First-principles data

r2SCAN run on CrRu2 (C2/m) finished: minimum distance from Ru to its nearest neighbors = 2.547 Å, d_max from Ru to its first coordination shell = 2.718 Å
PBEsol run on Fe1 P2 Ru1 (P21/m) finished: minimum distance from Ru to its nearest neighbors = 2.348 Å, d_max from Ru to its first coordination shell = 2.467 Å